Simulation summary

At the DFT-r2SCAN level, BaSrSn2 (Pmc21, orthorhombic) shows a formation enthalpy of -0.8 eV per atom. At the DFT-r2SCAN level, Ca5Ag2In (I4/mcm) shows a K0 of 32 GPa. At the DFT-r2SCAN level, TaPd2Cu2 (C2/m, monoclinic) shows a mean Bader charge on tantalum atoms of 1.48 e, a mean Bader charge on palladium atoms of -0.62 e and a mean Bader charge on copper atoms of -0.11 e. At the r2SCAN+rVV10 level, Y4SiTe3 (Cmmm) shows an average interband ε₂ between 800 and 2500 nm of 6.2. According to DFT-HSE06, Na2Ca3US6 (C2/m, monoclinic) has a computed bandgap of 2.8 eV. According to DFT-r2SCAN, LaHfGe3 (P63/mmc) has a ρλ along the worst axis of 32.1 ×10⁻¹⁶ Ω m². At the r2SCAN+rVV10 level, AuSn2Se4 (Cc, monoclinic) shows a computed bandgap of 0.0 eV. At the DFT-r2SCAN level, CaNi4As3 (P4/mmm, tetragonal) shows an unscreened plasma energy of the conduction electrons of 4.49 eV, a minimum unscreened plasma energy over polarizations of 3.77 eV, an energy of the lowest plasmon mode of 18.18 eV, a plasmonic figure of merit −ε′/ε″ at 633 nm of 0.17, a solar-weighted absorptance of an optically thick sample of 44 % and a daylight transmittance of a 10 nm film of 36 %. According to DFT-r2SCAN, Sr4Pt3Ag (Pmm2, orthorhombic) has a density of electronic states at εF of 0.27 per eV per atom. According to DFT-r2SCAN, the 193Ir Mössbauer spectrum of Li4PtIrO6 (C2) has an Ir IS vs. Ir metal of -0.91 mm/s. At the r2SCAN+rVV10 level, Rb2CuCl5 (I4mm, tetragonal) shows an average Bader volume per Rb atom of 26.8 Å3, an average Bader volume per Cu atom of 11.2 Å3 and an average Bader volume per Cl atom of 29.6 Å3. At the DFT-r2SCAN level, Ta2MoMn (Fm-3m) shows a log-log slope of magnetic moment versus volume of 5.25 and a B of 224 GPa.